Task: estimate the r2SCAN+rVV10 result for orthorhombic Ge2Ni4Si2Zr3 [Immm].
Answer: E_f -0.89 eV atom⁻¹

Task: estimate the PBEsol result for ZrTi3Nb3 [P21/m].
Answer: E_f 0.06 eV atom⁻¹

Task: estimate the LDA result for orthorhombic Ga3Pt5 [Pbam] (remark: doubtful: it includes the strain energy of another functional's geometry).
Answer: E_f -0.57 eV atom⁻¹

Q: What does r2SCAN give for CsRb3Ca2H8 [Amm2]?
A: The E_f is -0.43 eV atom⁻¹.

Q: What does HSE06 give for orthorhombic AgS2Y [P212121]?
A: The E_f is -1.55 eV atom⁻¹.

Task: estimate the vdW-DF2 result for tetragonal O2TeU2 [I4/mmm] (remark: doubtful: it includes the strain energy of another functional's geometry).
Answer: E_f -2.55 eV atom⁻¹

Task: estimate the LDA result for monoclinic NiPd3Si2Y4 [Cm] (remark: doubtful: it includes the strain energy of another functional's geometry).
Answer: E_f -0.87 eV atom⁻¹

Task: estimate the r2SCAN+SOC result for rhombohedral CuGa2LaPt4 [R-3m] (remark: doubtful: it includes the strain energy of another functional's geometry).
Answer: E_f -0.75 eV atom⁻¹

Task: estimate the r2SCAN result for rhombohedral Ag6Mg8Sn [R-3].
Answer: E_f -0.11 eV atom⁻¹

Task: estimate the WC result for orthorhombic Ca2CoCuO4 [Cmmm] (remark: doubtful: it includes the strain energy of another functional's geometry).
Answer: E_f -1.74 eV atom⁻¹

Task: estimate the PET-OMAD-S (machine-learned potential) result for monoclinic Au7Sb3 [C2/m].
Answer: E_f 0.02 eV atom⁻¹

Task: estimate the mBEEF result for monoclinic BCLa6Mg4 [C2/m] (remark: doubtful: it includes the strain energy of another functional's geometry).
Answer: E_f -0.07 eV atom⁻¹